Simulation summary

When Au4SnGe3As4 (space group No. 1) is calculated with r2SCAN+D3(BJ)-ATM, the enthalpy of mixing ΔH_mix from the C2 end members AuSnAs and AuGeAs is 8.074 meV per atom.
When Au4Sn3GeAs4 (space group P1) is calculated with rev-vdW-DF2 (remark: doubtful: it includes the strain energy of another functional's geometry), the enthalpy of mixing ΔH_mix from the C2 end members AuSnAs and AuGeAs is 8.342 meV per atom.